crystal, symmetry, method, remark, total magnetic moment per atom [μB per atom]
silver(I) phosphate, P-43n, r2SCAN, -, 0.0
Ti4FeSb2 (titanium iron antimonide), I4/mcm, PBEsol, the magnetic order is undecided, 0.1
Th-Cu-Al compound ThCu4Al8, I4/mmm, r2SCAN, -, 0.0
Li-Ir-Sn compound LiIrSn2, Fm-3m, r2SCAN, -, 0.0
Cs2Mg3SnP4, Cm, r2SCAN+rVV10, -, 0.0
FePd5, Cmmm, r2SCAN, -, 0.9
Ba3MgSb2O9, P6_3/mmc, HSE06, -, 0.0
MgBe2Te3, Cc, r2SCAN+rVV10, -, 0.0
Y4SiC2, Cmcm, r2SCAN+rVV10, the magnetic order is undecided, 0.1
Zn15CoV16O48, P1, r2SCAN+U, the magnetic order is undecided, 0.2
Ti2V4O9 (titanium vanadium oxide), P-3c1, r2SCAN+U+rVV10, -, 0.0
Sm2Mn12P7, P-6, r2SCAN, 4f moments left out, 0.0